{"compound": "silver ruthenium fluoride (Ag2RuF8)", "space_group": "C2/m, no. 12", "method": "r2SCAN", "net spin moment [Bohr magnetons per atom]": 0.0}